DFT results

Sn_n cluster (n = 5) adsorbed on a 1T-phase SnS2 monolayer, lowest-energy 3D or upright configuration by r2SCAN+rVV10 => minimum Sn–Sn distance within the cluster 2.87 Å, closest contact with a surface S atom 2.55 Å, Q_Bader of the cluster 1.43 e, ms of the cluster (Hirshfeld, net) 0.0 Bohr magnetons, adhesion energy relative to the free cluster frozen in its supported geometry (positive = bound) 2.57 eV
a 2-atom Sn cluster on bare WC(0001), ending in W, lowest flat-lying form by r2SCAN+rVV10 => minimum Sn–Sn distance within the cluster 2.98 Å, closest contact with a surface W atom 2.78 Å, Q_Bader of the cluster -0.04 e, ms of the cluster (Hirshfeld, net) 0.0 Bohr magnetons, adhesion energy relative to the free cluster frozen in its supported geometry (positive = bound) 6.63 eV
cluster of 5 tin atoms on a (0001)-oriented 4H-SiC substrate passivated with one H per uppermost Si atom, lowest-energy 3D or upright configuration by r2SCAN+rVV10 => minimum Sn–Sn distance within the cluster 2.81 Å, closest contact with a surface H atom 2.86 Å, Q_Bader of the cluster 0.06 e, ms of the cluster (Hirshfeld, net) 0.0 Bohr magnetons, adhesion energy relative to the free cluster frozen in its supported geometry (positive = bound) 0.49 eV